r2SCAN+rVV10 gives rhombohedral Co2CaGeO6 in R-3, no. 148 (temperature: 300) a r2SCAN-BTE phonon thermal conductivity at 300 K, maximised over all directions of 34.04 W/mK, an isotope-pure κ_ph at T = 300 K, averaged over directions (BTE, r2SCAN) of 26.22 W/mK, a r2SCAN BTE 4ph share of heat-carrying phonon scattering at T = 300 K of 2.8 %, a phonon MFP at 50% of cumulative κ_L at 300 K from the Boltzmann transport equation with r2SCAN of 61.1 nm, a κ_L along a at 300 K (BTE, r2SCAN) of 34.04 W/mK and a κ_lat,b (300 K, BTE, r2SCAN) of 34.04 W/mK.
r2SCAN+rVV10 gives tetragonal AlInTl2Te4 in P4/nbm, no. 125 (temperature: 300) a r2SCAN-BTE phonon thermal conductivity at 300 K, maximised over all directions of 0.68 W/mK, an isotope-pure κ_ph at T = 300 K, averaged over directions (BTE, r2SCAN) of 0.38 W/mK, a r2SCAN BTE 4ph share of heat-carrying phonon scattering at T = 300 K of 30.5 %, a phonon MFP at 50% of cumulative κ_L at 300 K from the Boltzmann transport equation with r2SCAN of 3.3 nm, a κ_L along a at 300 K (BTE, r2SCAN) of 0.23 W/mK and a κ_lat,b (300 K, BTE, r2SCAN) of 0.23 W/mK.
r²SCAN predicts that Cd2SnGeP4 in I-4 has a r2SCAN-BTE phonon thermal conductivity at 300 K, maximised over all directions of 13.96 W/mK.
r²SCAN predicts that rhombohedral HfBeO3 in R-3c, no. 167 (temperature: 300) has a r2SCAN-BTE phonon thermal conductivity at 300 K, maximised over all directions of 19.19 W/mK, an isotope-pure κ_ph at T = 300 K, averaged over directions (BTE, r2SCAN) of 18.82 W/mK, a r2SCAN BTE 4ph share of heat-carrying phonon scattering at T = 300 K of 3.9 %, a phonon MFP at 50% of cumulative κ_L at 300 K from the Boltzmann transport equation with r2SCAN of 92.4 nm, a κ_L along a at 300 K (BTE, r2SCAN) of 18.45 W/mK and a κ_lat,b (300 K, BTE, r2SCAN) of 18.45 W/mK.
r²SCAN gives triclinic Ti3HfO8 in P-1, no. 2 a r2SCAN-BTE phonon thermal conductivity at 300 K, maximised over all directions of 4.19 W/mK.
r2SCAN+rVV10 gives TlCu3In6SiTe13 in P1 a r2SCAN-BTE phonon thermal conductivity at 300 K, maximised over all directions of 0.41 W/mK.
r²SCAN gives CuHgZnGaTe4 in I-4 (temperature: 300) a r2SCAN-BTE phonon thermal conductivity at 300 K, maximised over all directions of 2.62 W/mK, an isotope-pure κ_ph at T = 300 K, averaged over directions (BTE, r2SCAN) of 2.50 W/mK, a r2SCAN BTE 4ph share of heat-carrying phonon scattering at T = 300 K of 21.7 %, a phonon MFP at 50% of cumulative κ_L at 300 K from the Boltzmann transport equation with r2SCAN of 77.4 nm, a κ_L along a at 300 K (BTE, r2SCAN) of 2.62 W/mK and a κ_lat,b (300 K, BTE, r2SCAN) of 2.62 W/mK.
r2SCAN+rVV10 gives rhombohedral GeSbTe3 in R-3, no. 148 (temperature: 300) a r2SCAN-BTE phonon thermal conductivity at 300 K, maximised over all directions of 2.25 W/mK, an isotope-pure κ_ph at T = 300 K, averaged over directions (BTE, r2SCAN) of 1.76 W/mK, a r2SCAN BTE 4ph share of heat-carrying phonon scattering at T = 300 K of 7.6 %, a phonon MFP at 50% of cumulative κ_L at 300 K from the Boltzmann transport equation with r2SCAN of 32.2 nm, a κ_L along a at 300 K (BTE, r2SCAN) of 2.25 W/mK and a κ_lat,b (300 K, BTE, r2SCAN) of 2.25 W/mK.
r²SCAN gives orthorhombic WMg3N4 in Pmn21, no. 31 a r2SCAN-BTE phonon thermal conductivity at 300 K, maximised over all directions of 41.81 W/mK and a lattice thermal conductivity enhancement on isotopic purification at 300 K (r2SCAN) of 3.7 %.
r²SCAN gives orthorhombic TiY2O5 in Pnma, no. 62 (temperature: 300) a r2SCAN-BTE phonon thermal conductivity at 300 K, maximised over all directions of 10.45 W/mK, an isotope-pure κ_ph at T = 300 K, averaged over directions (BTE, r2SCAN) of 7.74 W/mK, a r2SCAN BTE 4ph share of heat-carrying phonon scattering at T = 300 K of 2.9 %, a phonon MFP at 50% of cumulative κ_L at 300 K from the Boltzmann transport equation with r2SCAN of 55.3 nm, a κ_L along a at 300 K (BTE, r2SCAN) of 6.25 W/mK and a κ_lat,b (300 K, BTE, r2SCAN) of 10.45 W/mK.
r2SCAN+rVV10 gives tetragonal In4AsP3 in I-42m, no. 121 a r2SCAN-BTE phonon thermal conductivity at 300 K, maximised over all directions of 36.02 W/mK.
r²SCAN gives SnAs3 in Pnnm (temperature: 300) a r2SCAN-BTE phonon thermal conductivity at 300 K, maximised over all directions of 17.46 W/mK, an isotope-pure κ_ph at T = 300 K, averaged over directions (BTE, r2SCAN) of 7.52 W/mK, a r2SCAN BTE 4ph share of heat-carrying phonon scattering at T = 300 K of 9.0 %, a phonon MFP at 50% of cumulative κ_L at 300 K from the Boltzmann transport equation with r2SCAN of 45.0 nm, a κ_L along a at 300 K (BTE, r2SCAN) of 1.64 W/mK and a κ_lat,b (300 K, BTE, r2SCAN) of 3.02 W/mK.
r²SCAN predicts that trirutile MgBi2O6 (temperature: 300, grain: 50) has a r2SCAN-BTE phonon thermal conductivity at 300 K, maximised over all directions of 13.46 W/mK, an isotope-pure κ_ph at T = 300 K, averaged over directions (BTE, r2SCAN) of 13.45 W/mK, a r2SCAN BTE 4ph share of heat-carrying phonon scattering at T = 300 K of 5.6 %, a phonon MFP at 50% of cumulative κ_L at 300 K from the Boltzmann transport equation with r2SCAN of 75.8 nm, a κ_L along a at 300 K (BTE, r2SCAN) of 13.38 W/mK and a κ_lat,b (300 K, BTE, r2SCAN) of 13.38 W/mK.
r²SCAN predicts that tetragonal PtS in P42/m, no. 84 has a r2SCAN-BTE phonon thermal conductivity at 300 K, maximised over all directions of 33.16 W/mK.
r2SCAN+rVV10 gives triclinic NbAgCs2Te4 in P-1, no. 2 (temperature: 300) a r2SCAN-BTE phonon thermal conductivity at 300 K, maximised over all directions of 0.30 W/mK, an isotope-pure κ_ph at T = 300 K, averaged over directions (BTE, r2SCAN) of 0.28 W/mK, a r2SCAN BTE 4ph share of heat-carrying phonon scattering at T = 300 K of 17.4 %, a phonon MFP at 50% of cumulative κ_L at 300 K from the Boltzmann transport equation with r2SCAN of 10.3 nm, a κ_L along a at 300 K (BTE, r2SCAN) of 0.27 W/mK and a κ_lat,b (300 K, BTE, r2SCAN) of 0.28 W/mK.
r²SCAN gives orthorhombic Mg2SiO4 in Cmc21, no. 36 a r2SCAN-BTE phonon thermal conductivity at 300 K, maximised over all directions of 14.03 W/mK.
r²SCAN gives rhombohedral Ga4ZnON4 in R3m, no. 160 (temperature: 300, grain: 20) a r2SCAN-BTE phonon thermal conductivity at 300 K, maximised over all directions of 74.01 W/mK, an isotope-pure κ_ph at T = 300 K, averaged over directions (BTE, r2SCAN) of 72.17 W/mK, a r2SCAN BTE 4ph share of heat-carrying phonon scattering at T = 300 K of 6.0 %, a phonon MFP at 50% of cumulative κ_L at 300 K from the Boltzmann transport equation with r2SCAN of 124.7 nm, a κ_L along a at 300 K (BTE, r2SCAN) of 74.01 W/mK and a κ_lat,b (300 K, BTE, r2SCAN) of 74.01 W/mK.
r²SCAN predicts that tetragonal WAlZnCuN4 in I-4, no. 82 (temperature: 300) has a r2SCAN-BTE phonon thermal conductivity at 300 K, maximised over all directions of 12.40 W/mK, an isotope-pure κ_ph at T = 300 K, averaged over directions (BTE, r2SCAN) of 11.36 W/mK, a r2SCAN BTE 4ph share of heat-carrying phonon scattering at T = 300 K of 15.2 %, a phonon MFP at 50% of cumulative κ_L at 300 K from the Boltzmann transport equation with r2SCAN of 151.3 nm, a κ_L along a at 300 K (BTE, r2SCAN) of 10.69 W/mK and a κ_lat,b (300 K, BTE, r2SCAN) of 10.69 W/mK.
r2SCAN+rVV10 gives orthorhombic Ga2InN3 in Pna21, no. 33 a r2SCAN-BTE phonon thermal conductivity at 300 K, maximised over all directions of 68.28 W/mK and an isotope effect P = κ_pure/κ_nat − 1 on the lattice thermal conductivity at 300 K in vdW-corrected r2SCAN of 7.7 %.
r2SCAN+rVV10 gives ilmenite-type SnZnO3 in R-3, no. 148 (temperature: 300) a r2SCAN-BTE phonon thermal conductivity at 300 K, maximised over all directions of 8.46 W/mK, an isotope-pure κ_ph at T = 300 K, averaged over directions (BTE, r2SCAN) of 8.05 W/mK, a r2SCAN BTE 4ph share of heat-carrying phonon scattering at T = 300 K of 12.0 %, a phonon MFP at 50% of cumulative κ_L at 300 K from the Boltzmann transport equation with r2SCAN of 54.8 nm, a κ_L along a at 300 K (BTE, r2SCAN) of 8.46 W/mK and a κ_lat,b (300 K, BTE, r2SCAN) of 8.46 W/mK.
r2SCAN+rVV10 predicts that tetragonal CdHgS2 in P-4m2, no. 115 (temperature: 300) has a r2SCAN-BTE phonon thermal conductivity at 300 K, maximised over all directions of 1.13 W/mK, an isotope-pure κ_ph at T = 300 K, averaged over directions (BTE, r2SCAN) of 0.99 W/mK, a r2SCAN+rVV10 four-phonon scattering fraction for heat-carrying modes at 300 K of 45 %, a phonon MFP at 50% of cumulative κ_L at 300 K from the Boltzmann transport equation with r2SCAN of 5.6 nm, a κ_L along a at 300 K (BTE, r2SCAN) of 1.13 W/mK and a κ_lat,b (300 K, BTE, r2SCAN) of 1.13 W/mK.
r²SCAN gives triclinic GaSi2PO2N4 in P1, no. 1 (temperature: 300) a r2SCAN-BTE phonon thermal conductivity at 300 K, maximised over all directions of 50.52 W/mK, an isotope-pure κ_ph at T = 300 K, averaged over directions (BTE, r2SCAN) of 46.35 W/mK, a r2SCAN BTE 4ph share of heat-carrying phonon scattering at T = 300 K of 7.5 %, a phonon MFP at 50% of cumulative κ_L at 300 K from the Boltzmann transport equation with r2SCAN of 386.5 nm, a κ_L along a at 300 K (BTE, r2SCAN) of 43.46 W/mK and a κ_lat,b (300 K, BTE, r2SCAN) of 39.70 W/mK.
r2SCAN+rVV10 predicts that tetragonal SnMgP2 in P-4m2, no. 115 (temperature: 300) has a r2SCAN-BTE phonon thermal conductivity at 300 K, maximised over all directions of 30.37 W/mK, an isotope-pure κ_ph at T = 300 K, averaged over directions (BTE, r2SCAN) of 29.53 W/mK, a r2SCAN BTE 4ph share of heat-carrying phonon scattering at T = 300 K of 9.4 %, a phonon MFP at 50% of cumulative κ_L at 300 K from the Boltzmann transport equation with r2SCAN of 189.8 nm, a κ_L along a at 300 K (BTE, r2SCAN) of 30.37 W/mK and a κ_lat,b (300 K, BTE, r2SCAN) of 30.37 W/mK.
r2SCAN+rVV10 gives tetragonal TlLiS in P4/nmm, no. 129 (temperature: 300) a r2SCAN-BTE phonon thermal conductivity at 300 K, maximised over all directions of 1.40 W/mK, an isotope-pure κ_ph at T = 300 K, averaged over directions (BTE, r2SCAN) of 1.09 W/mK, a r2SCAN BTE 4ph share of heat-carrying phonon scattering at T = 300 K of 26.9 % and a phonon MFP at 50% of cumulative κ_L at 300 K from the Boltzmann transport equation with r2SCAN of 1.4 nm.